First-principles data

YBrClI [P1̄], +0.5% [010] uniaxial strain by HSE06+D3(BJ) => electron effective mass 1.10 electron masses
ordered InP₀.₄As₀.₄Sb₀.₂ [R3m] by PET-OMAD-S (machine-learned potential) => elastic constant C44 21.99 GPa, Poisson's ratio (Hill average) 0.302, Vickers hardness (empirical estimate) 3.693 GPa, longitudinal speed of sound in a polycrystal 4.019 km/s, transverse speed of sound in a polycrystal 2.141 km/s, elastic Debye temperature 233.8 K